First-principles data

LC-ωPBE-D3(BJ)/SMD//B3LYP-D4 gives HF2⁻-mediated Si–N bond scission in the SiBN model cluster Si(NH2)3-NHBH2 in water (extra explicit waters: 3, etchant: 1 M, mechanism: associative) (remark: this method missed its lab check; the change with temperature is unreliable; probably overstates the barrier, as another protonated group would leave first; a lower path may exist; ωB97M-V's Si-N barriers are far below those from measured etch rates) a log10(k_Eyring/s⁻¹) per bond at 80 °C with 1 mol/L etchant of -1.1.
r²SCAN ΔSCF gives a defect pair of an interstitial F atom and a F substitutional on C in 4H-silicon carbide (4H polytype, charge +2, on the C site with 4 Si at 1.89 Å, atom: F with 2 Si at 1.76 to 1.77 Å and 1 F at 2.03 Å, part of the defect) (remark: such values missed their lab check, which had only other elements) a ΔEB(F 1s) relative to F_C (q = +1) of 0.72 eV, an initial-state F 1s binding-energy shift with respect to the F_C defect with charge +1 of 0.38 eV and a F 1s XPS shift due to final-state effects (referenced to fluorine substituting for carbon in the +1 charge state) of 0.34 eV.
ωB97X-D3(BJ) predicts that gaseous CrO2Cl(NH2) (name: amidochlorodioxochromium) has a zero-point energy of 0.956 eV, a lowest harmonic vibrational frequency of 194 cm-1 and a highest harmonic frequency of 3694 cm-1.
r²SCAN on HSE06 geometries gives C on Si's site next to Zn on Si's site in diamond cubic Si (Fd-3m) (charge -1, spin 1/2, about Cs symmetry) a total net spin on carbon atoms of 0.01 electrons, a total net spin on silicon atoms of 0.89 electrons and a total net spin on zinc atoms of 0.11 electrons.
HSE06 on r²SCAN geometries predicts that a Ga atom (neighbours O at 1.79, 1.80 and 1.89 Å; nearest metal Ga at 2.91 Å; 1.62 Å from the defect) at an O vacancy (charge +1; the missing O was bonded to 2 Ga and 1 Zn; nearest metals Ga at 1.6 Å, Ga at 1.9 Å, Zn at 2.1 Å, Zn at 3.8 Å and Ga at 3.8 Å) in a-In–Ga–Zn–O with cation ratio In:Ga:Zn = 1:3:2 (remark: a learned potential made the glass; this form is never the stable one in HSE06) has a Ns↑ − Ns↓ in the atom's PAW sphere of 0.034 electrons, a p-orbital spin population in the atom's PAW sphere of 0.063 electrons and a d-orbital spin population in the atom's PAW sphere of 0.017 electrons.
HSE06 predicts that Pt on Hf's site in HfZrO4 (Pc) (net spin 0 μB at charge -2 and 1 μB at charge -3, in a metastable form at charge -3) (remark: one charge is never the lowest (negative U); the host also self-traps holes; such energies were too low in their lab check) has a photon energy of vertical emission on hole capture at charge -3, if radiative of 3.32 eV.
ωB97M-V without VV10//ωB97X-D3(BJ) gives gaseous GaMe(nPr) (name: methyl(propyl)gallium) a total dipole moment of 0.70 D.
harmonic transition-state theory on rev-vdW-DF2 predicts that the reaction CH3OH* → CH3O* + H* on Al-terminated Al3Ta(110) (remark: this method missed its lab check on barriers) has a log10(k1/s⁻¹), forward step, T = 200 °C of 9.5, a log10(k1/s⁻¹), forward step, T = 300 °C of 10.1, a log10(k1/s⁻¹), forward step, T = 400 °C of 10.5, a log10 of the reverse rate coefficient in s⁻¹ per surface site at 300 °C, for unit coverages of the reacting species of 2.1 and a log10 of the reaction probability per gas-surface collision at 300 °C of -0.3.
RPBE//rev-vdW-DF2 predicts that the reaction Me-amd* + HI* → HMe-amd* + I* on Rh(111) (HMe-amd: N,N'-dimethylacetamidine, Me-amd: N,N'-dimethylacetamidinate) (remark: not checked against measurements) has a ΔE_rxn (species adsorbed separately) of -1.48 eV.
HSE06 gives a C vacancy (V_C) near the interface of SiO2 with the polar basal faces of 4H-SiC (SiO2/4H-SiC(000-1) (C face) interface 2, site in the 4H-SiC 5.8 Å from the interface, 4 Si neighbours) (remark: one site in one model; shallow levels aren't counted) a favoured charge state with the Fermi energy at the 4H-SiC VBM of 2 e and an equilibrium defect charge with EF aligned to the bottom of the conduction band of 4H-SiC of -2 e.
DD-r²SCAN + one-dimensional multiphonon theory with HSE06 coupling predicts that a Mg substitutional on Si in beta-silicon nitride (spin magnetic moments of 2 and 1 μB in charge states 0 and -1, respectively) (remark: from an extrapolated curve; near or past the s-wave limit, so it only shows fast capture; such values missed their lab check badly, and real capture can be far faster) has a σp (direct multiphonon, 300 K, q = -1) of 1.8e-12 cm².
PBEsol predicts that silica (No. 152) (low-quartz structure, uniaxial strain ⊥ (11-20), laterally clamped) has a true tensile stress at 15% strain of 19.5 GPa, a true tensile stress at 18% strain of 24.9 GPa, a true tensile stress at 21% strain of 29.9 GPa, a true tensile stress at 24% strain of 34.2 GPa, a true tensile stress at 27% strain of 37.9 GPa and a true tensile stress at 30% strain of 40.6 GPa.
r²SCAN + SOC gives MgPt5As (No. 123) (DFT-r2SCAN optimised crystal structure) an average Fermi velocity of 5.37 ×10⁵ m/s.
rev-vdW-DF2 gives gaseous Mg(C2H12B2N)2(thf) (C2H12B2N has SMILES [BH3-][N+]([BH3-])(C)C) (from the crystal with space group Cc, 2 formula units per primitive cell) a total dipole moment of 3.93 D, a ⟨Mg–O⟩ of 2.070 Å and a ⟨Mg–B⟩ of 2.510 Å.
DD-RSH-CAM gives P on In's site in In3AlAs4 (P-43m) (an ordered alloy) (remark: spin-orbit coupling matters here, and is left out) a (2+/+) CTL above the VBM of 0.71 eV, a (2+/+) CTL below the CBM of 0.45 eV, a (+/0) CTL above the VBM of 0.96 eV and a (+/0) CTL below the CBM of 0.19 eV.
ωB97M-V//PBE0-D3(BJ) predicts that the gas-phase reaction SeH(NH2) → Se + NH3 (remark: not checked against measurements; the products need a change of spin) has a ΔH‡_298K for a single step of 157.7 kJ mol⁻¹, a one-step free-energy barrier, ΔG‡, at T = 298 K and p = 1 bar of 158 kJ mol⁻¹, a one-step free-energy barrier, ΔG‡, at T = 500 K and p = 1 bar of 158 kJ mol⁻¹ and a one-step free-energy barrier, ΔG‡, at T = 700 K and p = 1 bar of 159 kJ mol⁻¹.
rev-vdW-DF2 gives CHCHCHC on N/Ti-terminated TiN(100) a minimum bond length from adsorbed-species carbon to surface nitrogen of 1.40 Å, a minimum bond length from adsorbed-species carbon to surface titanium of 2.08 Å, a r_max(C–C), adsorbate-internal bonds of 1.44 Å and a maximum C-H bond length within the adsorbate of 1.10 Å.
LDA gives rutile TiO2 with 1 Ge for Ti in 8 formula units ((110) film at -2% biaxial strain, space group C2/m, the ideal rutile cell's axes a ≤ b) (remark: the same calculation in PBEsol on the r2SCAN+rVV10 structure missed its lab check; for one orientation of the dopants) an optical dielectric constant along the a axis of 6.63, an optical dielectric constant along the b axis of 6.63 and an ε∞ along c of 7.87.
rev-vdW-DF2 predicts that an ordered monolayer of the silanetriol C10H7F17O3Si (O-H* + R-Si(OH)3 → O-Si(OH)2R* + H2O, R = 1H,1H,2H,2H-perfluorodecyl) on OH-covered (0001) face of α-Al2O3 bearing 15.3 bridging OH groups per square nanometre (Γ = 3.41 molecules nm⁻², 2/cell) (remark: the silanes aren't cross-linked) has a N_gauche in the tails of 0 per cell, an average number of bonds to the surface of 1 per molecule and a mean molecule–substrate silicon–oxygen bond distance of 1.65 Å.
harmonic transition-state theory on optB88-vdW//rev-vdW-DF2 gives dissociation of adsorbed Rh(CH2CHCH2)(CO)2 into adsorbed Rh(CH2CCH2)(CO)2 and an adsorbed H atom on Si-terminated MnP-type RhSi(011) (axes b < a < c) (remark: the same calculation in rev-vdW-DF2 missed its lab check on barriers; the barrier may be too low, as DFT didn't follow the whole path) a log10(k1/s⁻¹), forward step, T = 200 °C of -4.0, a log10(k1/s⁻¹), forward step, T = 300 °C of -0.9, a log10(k1/s⁻¹), forward step, T = 400 °C of 1.3, a log10 of the reverse rate coefficient in s⁻¹ per surface site at 300 °C, for unit coverages of the reacting species of -2.7 and a log10 of the reaction probability per gas-surface collision at 300 °C of 0.0.
PBE0-D3(BJ) predicts that the gas-phase reaction CuCp2 + H2O → CuCp(OH) + CpH (remark: not checked against measurements; the saddle lies below the separated products; the barrier from the reactants' complex may be much higher) has a Δ‡H (one step, 298 K, from separated reactants) of 38.0 kJ mol⁻¹ and a ΔS^‡ of the elementary step at 298 K and 1 bar, vs. separated reactants of -158 J/(mol K).
PBE0-D3(BJ)//ωB97X-D3(BJ) predicts that the gas-phase dissociative electron attachment e⁻ + SiMe3(NC4H8) → SiMe3⁻ + NC4H8 (ligand: pyrrolidino) (remark: not checked against measurements) has a minimum energy thermochemically required for the reaction at 0 K of 3.09 eV.
HSE06-D3(BJ)//r²SCAN+rVV10 gives the reaction O-H* + MoO2Cl2 → O-MoOCl2(OH)* on amorphous InGaZnO4 surface bearing 6.9 OH groups per nm² (1.16 nm² surface unit cell) (remark: r2SCAN+rVV10 missed its lab check on barriers; a lower path may exist; one patch of a glass that a learned potential made; the slab has a lower form) a transition-state energy relative to the separated reactants of -1.23 eV.
r²SCAN-D4//ωB97X-D3(BJ) predicts that the gas-phase ion-pair formation e⁻ + Ti(MeCp)I3 → TiI3⁻ + MeCp⁺ + e⁻ (remark: not checked against measurements; the double hybrid and the other functionals disagree; a ground state's spin is unsure) has a minimum energy thermochemically required for the reaction at 0 K of 8.79 eV.
RPBE//rev-vdW-DF2 predicts that the splitting of surface-bound SiIN(C(CH3)(NCH3))(CH3) into surface-bound SiN(C(CH3)(NCH3))(CH3) and one I adatom on the CoSi2(111) slab terminated by silicon has an ETS − EIS, with the adsorbed reactant as initial state of 0.71 eV.
PBEsol on rescaled r²SCAN geometries gives a freestanding 0.64 nm (110) film of IrAl (No. 221) (3-atomic-layer slab, ordered H adsorption on the top side at a coverage of 7.9 × 10¹⁴ atoms/cm², conduction along [001] at 300 K) (remark: not checked against measurements) a ballistic conductance divided by width (Gb/W) of 7.66 G₀/nm, a Sharvin conductance per unit cross section GSh/A of 0.935 ×10¹⁵ S/m², an area-normalized ballistic conductance relative to bulk of 2.73, an electrical conductivity normalized to the bulk value for the same constant relaxation time of 2.09 and a G_bal/G_bal,clean along the same crystal direction of 0.865.
r2SCAN gives wurtzite-structure AlN containing 8.33 at.% magnesium and 8.33 at.% silicon relative to total cations ((0001) film, -1% biaxial strain, one Al40Mg4Si4N48 SQS) (remark: not checked against measurements) a piezoelectrically stiffened longitudinal sound velocity along the c axis of 11.16 km s⁻¹.
HSE06 ΔSCF on r²SCAN+rVV10 geometries gives a surface Ti atom (bonded to 5 O and Cl; 2.5 Å below the surface's top heavy atom; one of 7 alike) of chlorinated rutile TiO2(110), with 2.6 terminal Cl and 2.6 bridging Cl per nm² (remark: its lab check passed, but had no case like this; the substrate's Ti line converged slowly; less sure for a transition metal in a compound) a Ti 2p3/2 core-level shift with respect to the substrate line of -0.25 eV.
ωB97M-V//PBE0-D3(BJ) gives gaseous AuMe3(NCMe) (NCMe: acetonitrile) a ground-state spin multiplicity (2S+1) of 1.
LAK + defect scattering theory predicts that off-center O on the W site in tungsten (No. 229) (remark: spin-orbit coupling would change it) has a dρ_0/dc (c → 0) of 16.2 μΩ cm per at.%.
ωB97X-D3(BJ) gives gaseous Pt(CO)2(NH3)⁻ (doublet, in loosely held pieces, anion of: amminedicarbonylplatinum) a zero-point energy of 1.382 eV.
r²SCAN + T-matrix and Boltzmann transport predicts that a Sc substitutional on Zn in zinc oxide (+1 charge state, 1 × 10²⁰ defects per cm³, excluding phonon scattering by free carriers) (remark: this method missed its lab check on dopants that give free carriers; the defect's scattering is probably a little low) has an average rate of phonon scattering by defects at 1.5 THz of 2.1 ns⁻¹, an average rate of phonon scattering by defects at 2 THz of 6.2 ns⁻¹, an average rate of phonon scattering by defects at 3 THz of 18 ns⁻¹ and an average rate of phonon scattering by defects at 4 THz of 15 ns⁻¹.